{"formula": "Pd4CuIn", "sg": "No. 12", "case": "Pd-site Pt (Pt_Pd) (next to 2 Cu, 3 In and 7 Pd), 1 out of 24", "xc": "r2SCAN+SOC", "remark": "doubtful: it includes the strain energy of another functional's geometry", "substitution energy [eV]": 0.13}
{"formula": "La5Co2Sn", "sg": "No. 69", "case": "Co-site Ru (Ru_Co), 1 out of 8", "xc": "DFT (r2SCAN)", "density of electronic states g(E) within roughly 0.4 eV on either side of the Fermi level [states/eV per atom]": 0.910}
{"formula": "Mg2AgGaSe2S2", "sg": "Fmm2", "xc": "TASK", "50th-percentile optical transition energy [eV]": 7.943}
{"formula": "Hf3VAl2C2", "sg": "P3m1", "xc": "DFT (r2SCAN)", "formation energy [eV/atom]": -0.69}
{"formula": "La2PtNi4Sb3", "sg": "No. 21", "case": "Sb-site Cd (Cd_Sb) (5-fold site), 1 out of 9", "xc": "r2SCAN+rVV10", "density of electronic states g(E) within roughly 0.4 eV on either side of the Fermi level [states/eV per atom]": 0.670}
{"formula": "FeAl6", "sg": "No. 63", "xc": "mBEEF", "density of electronic states g(E) within roughly 0.4 eV on either side of the Fermi level [states/eV per atom]": 0.307}
{"formula": "Cu2Ge", "sg": "P4/nmm", "xc": "DFT (PBEsol)", "cell volume per atom [A^3/atom]": 13.5}
{"formula": "CaAuBi2(100) surface", "sg": "No. 129", "case": "11.7-Å-thick slab", "xc": "DFT (r2SCAN)", "γ_surf [J/m²]": 0.49}